Simulation summary

BrCrF$_6$ (space group P2$_1$)
functional: r²SCAN+rVV10 shifted to the HSE06 gap
direct optical absorption onset E$_{onset}$ at 1 μm⁻¹: 4.93 eV
theoretical E$_{onset}$ − E$_g$: 0.03 eV
direct optical absorption onset E$_{onset}$ at 10 μm⁻¹: 5.14 eV
direct absorption coefficient at 589 nm: 0.00 per μm
limiting efficiency of a 0.5-micrometre-thick solar cell based on the direct absorption spectrum: 0.0 %

Tutton salt Cs$_2$Zn(SO$_4$)$_2$·6H$_2$O
functional: r²SCAN shifted to the HSE06 gap
direct optical absorption onset E$_{onset}$ at 1 μm⁻¹: 7.97 eV
theoretical E$_{onset}$ − E$_g$: 1.21 eV
direct optical absorption onset E$_{onset}$ at 10 μm⁻¹: 8.82 eV
direct absorption coefficient at 589 nm: 0.00 per μm
limiting efficiency of a 0.5-micrometre-thick solar cell based on the direct absorption spectrum: 0.0 %

Cu$_2$O$_4$TbY (space group P-3m1)
functional: r²SCAN shifted to the HSE06 gap
remark: 4f levels left out
direct optical absorption onset E$_{onset}$ at 1 μm⁻¹: 4.03 eV
theoretical E$_{onset}$ − E$_g$: 0.11 eV
direct optical absorption onset E$_{onset}$ at 10 μm⁻¹: 4.08 eV
direct absorption coefficient at 589 nm: 0.00 per μm
limiting efficiency of a 0.5-micrometre-thick solar cell based on the direct absorption spectrum: 0.0 %

V(BF4)F (space group C2/c)
functional: r²SCAN+U shifted to the HSE06 gap
direct optical absorption onset E$_{onset}$ at 1 μm⁻¹: 5.73 eV
theoretical E$_{onset}$ − E$_g$: 1.33 eV
direct optical absorption onset E$_{onset}$ at 10 μm⁻¹: 6.15 eV
direct absorption coefficient at 589 nm: 0.00 per μm
limiting efficiency of a 0.5-micrometre-thick solar cell based on the direct absorption spectrum: 0.0 %